Crystal & Case & Method & Remark & Result \\
\hline
a shorted capacitor of polar (Pca21) Hf0.5Zr0.5O2 (001) between W(110) electrodes & 10 cation planes thick, ordered alloy, bcc W strained to fit the film, abrupt single-domain model, polarization counted from cubic fluorite & LDA on r2SCAN+rVV10 geometries & not checked against measurements & out-of-plane E-field in the film (negative if depolarizing) 1.4 MV/cm \\
shorted MFM stack of IrAl(110)/o-ZrO2(001) (Pca21)/IrAl(110) & 8 cation monolayers, single-domain state, abrupt contacts to CsCl-type IrAl strained onto the film, P defined relative to centrosymmetric cubic fluorite & PBEsol on r2SCAN+rVV10 geometries & not checked against measurements; sensitive to the k-mesh & out-of-plane E-field in the film (negative if depolarizing) 0.6 MV/cm \\
a shorted capacitor of wurtzite Al0.75Y0.25N (0001) between Si-ended NiSi2(111) electrodes & 8 cation planes thick, ordered alloy with zigzag chains of the rarer cation, fluorite-type NiSi2 strained to fit the film, abrupt single-domain model & r2SCAN+rVV10 & not checked against measurements & out-of-plane E-field in the film (negative if depolarizing) -2.0 MV/cm \\
short-circuited metal-ferroelectric-metal capacitor of P4mm BaTiO3(001) with RuO2-terminated SrRuO3(001) as the metal & 17 cation planes thick, ending in BaO, cubic perovskite SrRuO3 strained to fit the film, abrupt single-domain model, with La in place of all the outermost cations at its top interface, polarized away from the top interface, reached by spontaneous reversal from the opposite polarity & RPBE on r2SCAN+rVV10 geometries & not checked against measurements; sensitive to spin; a band edge is near the Fermi level in r2SCAN+rVV10, so carriers may spill into the film & out-of-plane E-field in the film (negative if depolarizing) -0.8 MV/cm \\
a shorted capacitor of wurtzite AlN (0001) between Al-ended CoAl(001) electrodes & 8 cation planes thick, CsCl-type CoAl strained to fit the film, abrupt single-domain model & LDA on r2SCAN+rVV10 geometries & not checked against measurements & out-of-plane E-field in the film (negative if depolarizing) 5.9 MV/cm \\
parallel-plate capacitor of wurtzite-type Al0.67Sc0.33N(0001) with both Pt(111) plates grounded & 8 cation planes thick, ordered alloy with zigzag chains of the rarer cation, fcc Pt strained to fit the film, abrupt single-domain model, with 1/3 N added for each outermost cation at its top interface, polarized toward the top interface & TASK on r2SCAN+rVV10 geometries & not checked against measurements & out-of-plane E-field in the film (negative if depolarizing) 2.0 MV/cm \\
a shorted capacitor of tetragonal (P4mm) PbZr0.5Ti0.5O3 (001) between MoO2-ended SrMoO3(001) electrodes & 17 cation planes thick, ending in PbO, ordered alloy, cubic perovskite SrMoO3 strained to fit the film, abrupt single-domain model & r2SCAN+rVV10 & not checked against measurements; sensitive to spin; carriers spilled into the film in r2SCAN+rVV10, so barriers and fields reflect a pinned band edge, not the interface & out-of-plane E-field in the film (negative if depolarizing) -3.7 MV/cm \\
hexagonal wurtzite Al0.67Sc0.33N(0001) slab between the N-terminated (111) surfaces of two ZrN electrodes shorted together & 8 cation layers thick, ordered alloy with minority cations in zigzag chains, rock-salt ZrN strained to match the film, abrupt interfaces, single domain & RPBE on r2SCAN+rVV10 geometries & not checked against measurements; an electrode reconstructed & out-of-plane E-field in the film (negative if depolarizing) -4.2 MV/cm \\
a shorted capacitor of wurtzite Al0.67Sc0.33N (0001) between Nb(110) electrodes & 8 cation planes thick, ordered alloy with zigzag chains of the rarer cation, bcc Nb strained to fit the film, abrupt single-domain model & TASK on r2SCAN+rVV10 geometries & not checked against measurements; the electrode is strained by up to 5.1% & out-of-plane E-field in the film (negative if depolarizing) 0.8 MV/cm \\
short-circuited metal-ferroelectric-metal capacitor of P4mm BaTiO3(001) with VO2-terminated SrVO3(001) as the metal & 17-cation-layer film, BaO termination, SrVO3 (cubic perovskite) strained to the film lattice, abrupt monodomain model & PBEsol on r2SCAN+rVV10 geometries & not checked against measurements; carriers spilled into the film in r2SCAN+rVV10, so barriers and fields reflect a pinned band edge, not the interface & out-of-plane E-field in the film (negative if depolarizing) -1.7 MV/cm \\
shorted MFM stack of IrAl(110)/o-HfO2(001) (Pca21)/IrAl(110) & 8 cation monolayers, single-domain state, abrupt contacts to CsCl-type IrAl strained onto the film, P defined relative to centrosymmetric cubic fluorite & LDA on r2SCAN+rVV10 geometries & not checked against measurements; sensitive to the k-mesh & out-of-plane E-field in the film (negative if depolarizing) 0.0 MV/cm \\
a shorted capacitor of polar (Pca21) Hf0.5Zr0.5O2 (111) between Mo-ended MoN(0001) electrodes & 6 cation planes thick, ordered alloy, NiAs-type MoN strained to fit the film, abrupt single-domain model, polarization counted from cubic fluorite & LDA on r2SCAN+rVV10 geometries & not checked against measurements; the electrode is strained by up to 5.4% & out-of-plane E-field in the film (negative if depolarizing) -1.6 MV/cm \\
parallel-plate capacitor of wurtzite-type AlN(0001) with both Al(001) plates grounded & 8 cation planes in the film, lattice mismatch taken up by straining the fcc aluminum, sharp-interface monodomain model & RPBE on r2SCAN+rVV10 geometries & not checked against measurements; an electrode reconstructed & out-of-plane E-field in the film (negative if depolarizing) 0.2 MV/cm \\
polar o-phase (Pca21) Hf0.5Zr0.5O2 (001) layer between two grounded Si-terminated WSi2 (001) contacts & 8 cation planes thick, ordered alloy, tetragonal WSi2 strained to fit the film, abrupt single-domain model, polarization counted from cubic fluorite & TASK on r2SCAN+rVV10 geometries & not checked against measurements & out-of-plane E-field in the film (negative if depolarizing) 4.1 MV/cm \\
a shorted capacitor of polar (Pca21) ZrO2 (001) between Ta-ended TaN(111) electrodes & 8 cation planes thick, rock-salt TaN strained to fit the film, abrupt single-domain model, polarization counted from cubic fluorite & LDA on r2SCAN+rVV10 geometries & not checked against measurements; an electrode reconstructed & out-of-plane E-field in the film (negative if depolarizing) 2.9 MV/cm \\
shorted capacitor of monoclinic (P21/c) Hf0.5Zr0.5O2 (001) between Si-ended CoSi2(001) electrodes & 8 cation planes thick, ordered alloy, clamped to the polar phase's lattice, twofold axis a along the polar phase's long axis, fluorite-type CoSi2 strained to fit the film, abrupt single-domain model & LDA on r2SCAN+rVV10 geometries & not checked against measurements; the electrode is strained by up to 5.1% & magnitude of the out-of-plane electric field in the film 0.0 MV/cm \\
ferroelectric Pca2_1 Hf0.5Zr0.5O2(001) film sandwiched between Mo(110) electrodes under short-circuit conditions & t = 8 cation layers, cation-ordered, Mo (bcc) strained to lattice-match the film, abrupt monodomain model, P = 0 for cubic fluorite, upper interface with Y on every outermost cation site and 1/2 V_O per site, P up (toward the upper interface) & TASK on r2SCAN+rVV10 geometries & not checked against measurements & out-of-plane E-field in the film (negative if depolarizing) -4.1 MV/cm \\
short-circuited Rh/BaTiO3/Rh heterostructure (tetragonal P4mm film, all layers (001)-oriented) & monodomain ferroelectric of 16 cation planes, TiO2 facing the bottom electrode and BaO the top, fcc Rh epitaxially strained to it, atomically sharp interfaces, up-polarized after the down state reversed spontaneously & PBEsol on r2SCAN+rVV10 geometries & not checked against measurements & out-of-plane E-field in the film (negative if depolarizing) 0.9 MV/cm \\
a shorted capacitor of tetragonal (P4mm) PbTiO3 (001) between RuO2-ended SrRuO3(001) electrodes & 17 cation planes thick, ending in PbO, cubic perovskite SrRuO3 strained to fit the film, abrupt single-domain model, with Ba in place of all the outermost cations at its top interface, polarized toward the top interface & r2SCAN+rVV10 & not checked against measurements; carriers spilled into the film in r2SCAN+rVV10, so barriers and fields reflect a pinned band edge, not the interface & out-of-plane E-field in the film (negative if depolarizing) -4.4 MV/cm \\
(001)-oriented ferroelectric PbTiO3 film (P4mm) sandwiched between short-circuited cobalt-terminated CoAl(001) electrodes & 17 cation layers, PbO-terminated, CsCl-type CoAl strained to match the film, abrupt interfaces, single domain & LDA on r2SCAN+rVV10 geometries & not checked against measurements; sensitive to spin; carriers spilled into the film in r2SCAN+rVV10, so barriers and fields reflect a pinned band edge, not the interface & out-of-plane E-field in the film (negative if depolarizing) -2.2 MV/cm \\
a shorted capacitor of tetragonal (P4mm) BaTiO3 (001) between Pt(001) electrodes & 17 cation planes thick, ending in TiO2, fcc Pt strained to fit the film, abrupt single-domain model & TASK on r2SCAN+rVV10 geometries & not checked against measurements; carriers spilled into the film in r2SCAN+rVV10, so barriers and fields reflect a pinned band edge, not the interface & out-of-plane E-field in the film (negative if depolarizing) -2.3 MV/cm \\
TiN/o-ZrO2/TiN stack in short circuit ((001)-oriented Pca2_1 film, Ti-terminated (111) electrodes) & monodomain film of 6 cation layers, rocksalt TiN electrodes strained to the film lattice, sharp interfaces, P relative to cubic fluorite & PBEsol on r2SCAN+rVV10 geometries & not checked against measurements; the film is so thin that its interfaces distort its middle & out-of-plane E-field in the film (negative if depolarizing) -1.8 MV/cm \\
a shorted capacitor of polar (Pca21) HfO2 (001) between Rh(111) electrodes & 8 cation planes thick, fcc Rh strained to fit the film, abrupt single-domain model, polarization counted from cubic fluorite & PBEsol on r2SCAN+rVV10 geometries & not checked against measurements; the electrode is strained by up to 5.8% & out-of-plane E-field in the film (negative if depolarizing) 2.1 MV/cm \\
ferroelectric Pca2_1 Hf0.5Zr0.5O2(111) film sandwiched between Ru(0001) electrodes under short-circuit conditions & 6 cation planes thick, ordered alloy, hcp Ru strained to fit the film, abrupt single-domain model, polarization counted from cubic fluorite, with Al in place of all the outermost cations and 1/2 O removed for each outermost cation at its top interface, polarized away from the top interface & LDA on r2SCAN+rVV10 geometries & not checked against measurements & out-of-plane E-field in the film (negative if depolarizing) 0.3 MV/cm \\